First-principles data

DFT-PBEsol predicts that MgAg2SiS4 [I-42m] has a long-wavelength refractive index (mean over directions) of 2.470.

DFT-PBEsol predicts that TiCoBi [F-43m] has a long-wavelength refractive index (mean over directions) of 4.708 and a birefringence (extraordinary less ordinary index) of 0.000.

DFT-PBEsol predicts that NaPbSeCl [R3m] has a long-wavelength refractive index (mean over directions) of 2.417.

DFT-PBEsol predicts that CsRbLi<sub>2</sub>S<sub>2</sub> [P4mm] has a long-wavelength refractive index (mean over directions) of 2.031 and a birefringence (extraordinary less ordinary index) of -0.048.